Simulation summary

Compound  Symmetry  System  Theory  E_surf [J/m²]
cubic MgTm  Pm-3m  (110)-oriented surface, 5.4 Å thick film  r²SCAN  0.6